DFT results

Si(100)-(2×1):H, one H per surface dimer atom, reaction Si-H* + HfCp(NMe2)3 → Si-NMe2* + HfH(C5H5)(NMe2)2 (ligand's swap with surface hydrogen), 1.18 nm² supercell by r2SCAN+rVV10 -> zero-point correction to the activation barrier (from the adsorbed state) 0.01 eV, zero-point correction to the transition-state energy (relative to the separated reactants) 0.02 eV, zero-point correction to the adsorption energy before reaction 0.01 eV, zero-point correction to the reaction energy (from the separated reactants to the separated products) 0.00 eV
InGaZnO4 in the amorphous phase, O atom (bonded to 1 In and 2 Ga; to 1 In, 2 Ga and 1 Zn without the defect; 3.65 Å from the defect) at an O vacancy (charge +2; the missing O was bonded to 1 In and 3 Zn; nearest metals Zn at 2.2 Å, In at 2.2 Å, Zn at 2.4 Å, Zn at 2.5 Å and Zn at 3.3 Å) by LAK on r2SCAN geometries (remark: such values missed their lab check; a learned potential made the glass) -> quadrupole coupling C_Q of ¹⁷O 4.62 MHz
gas-phase dissociative electron attachment e⁻ + NHiPr → iPr⁻ + NH, parent molecule: isopropylaminyl radical by CCSD(T)//ωB97X-D3(BJ) (remark: not checked against measurements) -> thermochemical threshold energy at 0 K 3.51 eV
Mo(110) surface, no adsorbates or surface termination groups, reaction NH2* → NH* + H* (ligand's decomposition on a metal; following NH3 → NH2* + H), 1.12 nm² supercell by RPBE//r2SCAN+rVV10 -> activation barrier 0.63 eV, reverse barrier 1.37 eV
the transition state of the gas-phase protolysis SiHCl3 + CH3OH → SiCl3OCH3 + H2, singlet path by ωB97X-D3(BJ) -> H-H distance (forming bond) 1.11 Å, H-H Mayer bond order (forming bond) 0.37
gas-phase dissociative electron attachment e⁻ + HfCpCl3 → HfCl3 + Cp⁻ by r2SCAN-D4//ωB97X-D3(BJ) (remark: not checked against measurements) -> thermochemical threshold energy at 0 K 2.62 eV
SnS-type SnTe monolayer, at +4% strain along the zigzag axis with the other axis held, in a form with the polar displacement turned along the zigzag axis, on the polar form's lattice by r2SCAN+rVV10 (remark: not checked against measurements) -> energy relative to the polar form -15.74 meV per 4-atom cell
the reaction H2O* → OH* + H* on Al/Co-terminated CoAl(110) by optB88-vdW//rev-vdW-DF2 (remark: the same calculation in rev-vdW-DF2 missed its lab check) -> activation barrier from the adsorbed reactant 0.50 eV, energy of the transition state relative to the gas-phase reactant 0.03 eV